Calculated properties

## single Pb atom on free-standing monolayer 1H-MoTe2 with a single Mo vacancy
RPBE on r2SCAN+rVV10 geometries results
remark: the same calculation in r2SCAN+rVV10 missed its lab check
binding energy at the most stable site, relative to the free atom (positive = bound): 2.30 eV
penetration transition-state energy vs. free atom: -0.82 eV
energy at the most stable site relative to an adatom on the pristine sheet: -1.64 eV
ETS for penetration vs. adatom on the pristine sheet: -0.16 eV

## 4H-SiC(0001) with bilayer-height steps and H termination away from the reaction site, reaction SiF4(g) → SiF3* + F* (dissociative adsorption; SiF3 goes to the C atom and F to the Si atom) at an atom of a step's edge and the lower terrace's nearest (bare C and bare Si), lateral cell area of 2.62 nm²
RPBE//r2SCAN+rVV10 results
remark: not checked against measurements
adsorption energy of the reactant before it reacts (negative values mean binding): 0.13 eV
energy of reaction, from isolated reactants to product: -2.19 eV